DFT results

rearranged form of amorphous Si3N4 with F and NH, one impact of a neutral 5 eV O atom, incident along the normal, on a line that passes 1.77 Å from H 0.7 Å above the top and 1.30 Å from N at the top, slab at 0 K, at the moment of the greatest force on the projectile by RPBE on r2SCAN geometries (remark: not checked against measurements; one trajectory, not a mean; a learned potential made the glass) → P.E. w.r.t. the resting slab and a non-interacting projectile 1.78 eV